r²SCAN+rVV10 gives the band of the O-H stretch of weakly hydrogen-bonded OH bonded to Si (the 2nd highest in wavenumber of 3 such; one mode per cell) at the reacting site after the step Hf-O-H* + TiCl4 → Hf-O-TiCl3* + HCl (earlier: HfCl4 binds at O-H and loses Cl as HCl, then H2O replaces the grafted group's Cl with OH, releasing HCl (three times)) on (101) surface of α-cristobalite SiO2 with 4.9 Q³ silanols/nm² (1.6 nm² cell) (remark: the product may have lower forms) an average length of the bonds undergoing the stretching vibration of 0.966 Å, a Cartesian interatomic force constant along the bond of 47.3 eV/Å² and a H···Cl hydrogen bond distance of 2.51 Å.